Computed values

- Ru atom dissolved interstitially in amorphous W2C, relaxed from the largest voids, mean over sites: RPBE on r2SCAN geometries (remark: not checked against measurements; a learned potential made the glass; the glass settled further at some sites) incorporation energy with respect to bulk Ru 0.56 eV